{"compound": "Mg4Zn3O7", "space_group": "R3m", "system": "+1% biaxial strain in the (0001) plane", "method": "DFT-PBEsol", "out-of-plane strain normal to (0001) [%]": -0.584}
{"compound": "Ca2SeSO6", "space_group": "Pmn2_1", "system": "(001) in-plane biaxial strain of +3.6%, no out-of-plane cell relaxation", "method": "HSE06@PBE", "calculated minimum direct energy gap [eV]": 5.809}
{"compound": "Ge3Si5", "space_group": "P3m1", "system": "applied [1-100]–[0001] shear of +2.25%", "method": "GFN1-xTB (tight binding)", "calculated E_g [eV]": 0.39}
{"compound": "AlInN2", "space_group": "R-3m", "system": "[0001] axis strained uniaxially by +1.5%", "method": "SCAN", "mean atomic volume [Å^3/atom]": 10.5}
{"compound": "BAlN2", "space_group": "P-4m2", "method": "DFT-PBEsol", "mean atomic volume [Å^3/atom]": 8.1}
{"compound": "Cs4BiNbBr12", "space_group": "R-3m", "system": "in the Cs4BiNbI12 lattice", "method": "DFT-r2SCAN", "orientationally averaged effective hole mass (harmonic average) [m0]": 3.382}
{"compound": "W2Mo2S5Se3", "space_group": "Pm", "system": "[100] axis strained uniaxially by +2.4%", "method": "PET-OMat-S+D3(BJ) (machine-learned potential)", "mean atomic volume [Å^3/atom]": 18.7}
{"compound": "Ba3Mg2Bi3", "space_group": "P-4m2", "system": "at p = 6 GPa", "method": "DFT-PBE", "mean atomic volume [Å^3/atom]": 32.0}
{"compound": "SnSiO4", "space_group": "I4_1md", "system": "[001] axis strained uniaxially by +1%", "method": "DFT-PBE", "average lateral strain [%]": -0.386}
{"compound": "Al4Sb3Bi", "space_group": "Pmm2", "method": "DFT (LDA)", "mean atomic volume [Å^3/atom]": 28.9}
{"compound": "TiCo", "space_group": "Pm-3m", "method": "DFT-PBE", "remark": "not the ground state; doubtful", "net magnetization [μ_B/atom]": 0.44}
{"compound": "CdHgSSe", "space_group": "P3m1", "system": "at p = 4 GPa", "method": "Stillinger-Weber (force field)", "mean atomic volume [Å^3/atom]": 24.8}